Simulation summary

[DFT (PBEsol)] zincblende GeSi, Nb at the Si position, ordered model, charge -1, 2 unpaired electrons (remark: from a small supercell, whose images affect the defect strongly): interatomic separation r(Nb-Ge) for the 4 Ge atoms closest to Nb = 2.51 Å, Nb–Ge bond-stretching force constant (4 nearest Ge neighbours) = 9.4 eV/Å²